Ti3IrN (space group Pm-3m) was studied in DFT-r2SCAN, where its EFG V_zz (Ti) equals -6.96 ×10²¹ V/m², its Ti quadrupolar asymmetry parameter η_Q equals 0.00, its magnitude of C_Q(Ti) equals 41.6 MHz, its highest pure quadrupole resonance frequency of titanium equals 8.90 MHz, its EFG V_zz (Ir) equals 0.00 ×10²¹ V/m² and its EFG V_zz (N) equals 0.00 ×10²¹ V/m². Ca2Pt6ZnB (space group R-3m) was studied in DFT-r2SCAN, where its EFG V_zz (Ca) equals 1.13 ×10²¹ V/m², its Ca quadrupolar asymmetry parameter η_Q equals 0.00, its magnitude of C_Q(Ca) equals 1.11 MHz, its highest pure quadrupole resonance frequency of calcium equals 0.238 MHz, its EFG V_zz (Zn) equals -9.25 ×10²¹ V/m² and its Zn quadrupolar asymmetry parameter η_Q equals 0.00. CaRu2B2 (space group C2/c) was studied in DFT-r2SCAN, where its EFG V_zz (Ca) equals 1.50 ×10²¹ V/m², its Ca quadrupolar asymmetry parameter η_Q equals 0.06, its magnitude of C_Q(Ca) equals 1.48 MHz, its highest pure quadrupole resonance frequency of calcium equals 0.318 MHz, its EFG V_zz (Ru) equals -9.06 ×10²¹ V/m² and its Ru quadrupolar asymmetry parameter η_Q equals 0.67. Ca4PdZn (space group P4/mmm) was studied in DFT-r2SCAN, where its EFG V_zz (Pd) equals 0.19 ×10²¹ V/m², its Pd quadrupolar asymmetry parameter η_Q equals 0.00, its magnitude of C_Q(Pd) equals 3.04 MHz, its highest pure quadrupole resonance frequency of palladium equals 0.913 MHz, its EFG V_zz (Zn) equals 0.71 ×10²¹ V/m² and its Zn quadrupolar asymmetry parameter η_Q equals 0.00.